Simulation summary

CaAgTeF [P4/nmm, no. 129] (+1% [001] uniaxial strain) was studied in AM05 (remark: doubtful), where its hole effective mass mh* harmonically averaged over directions equals 0.412 m_e.
GaSiSbN4 [R3, no. 146] was studied in r²SCAN, where its hole effective mass mh* harmonically averaged over directions equals 1.500 m_e.
Within LDA, C2N4O4Se3 [C2/c, no. 15] is found to have a hole effective mass mh* harmonically averaged over directions of 2.923 m_e.
Within PBEsol, MgHCl [P63/mmc, no. 194] is found to have a hole effective mass mh* harmonically averaged over directions of 0.800 m_e.
Mg3TeSe2 [Immm, no. 71] was studied in r²SCAN, where its hole effective mass mh* harmonically averaged over directions equals 0.489 m_e and its median optical excitation energy equals 5.756 eV.
Within r²SCAN, Y4Al3N7 [R3m] is found to have a hole effective mass mh* harmonically averaged over directions of 0.476 m_e.
Within r²SCAN, LaAsO4 [I41/amd, no. 141] (in the unit cell of LaVO4) (remark: doubtful) is found to have a hole effective mass mh* harmonically averaged over directions of 4.037 m_e.
chalcopyrite CuAlS2 was studied in PBEsol+D3(BJ), where its hole effective mass mh* harmonically averaged over directions equals 0.738 m_e. In experiments on it, the hole mass is 1.1 m_e (single crystal, heavy holes, topmost valence band V1, from exciton translation mass 1.0-1.3, exciton reflectivity analysis).